Computed values

crystal	space group	case	theory	remark	result
YIrSn	Pnma	(001) slab, 4.0 Å film	SevenNet-l3i5 (machine-learned potential)	-	surface energy 0.89 J/m2
Ba2CoN2	C2/m	-	GGA-PBEsol	-	density of states within about 0.2 eV of the Fermi level 0.476 states/eV per atom; spin polarisation near the Fermi level -59.77 %; shear modulus (Hill average) 19.75 GPa; Young's modulus (Hill average) 51.49 GPa; largest spin moment on one atom 0.787 μB; Poisson's ratio (Hill average) 0.303
Nb10Mo	C2/m	-	MACE-MPA-0 (machine-learned potential)	-	bulk modulus 185 GPa
Sn2BiSb3Te8	R3m	-	LAK	doubtful: it includes the strain energy of another functional's geometry	formation energy -0.07 eV/atom
V5W4Ru	P4/mmm	-	r2SCAN+D3(BJ)-ATM	-	volume 14.1 Å³/atom
Sc5GeS5	C2/m	-	PET-OMAD-S (machine-learned potential)	-	formation energy -1.82 eV/atom
Mo2RuTe4	P-1	(001) slab, 14.1 Å film	LAK	-	ionization energy 4.83 eV
K2TaSnO6	Fm-3m	neutral K vacancy, 30-atom cell	r²SCAN	-	density of states within about 0.4 eV of the Fermi level 0.584 states/eV per atom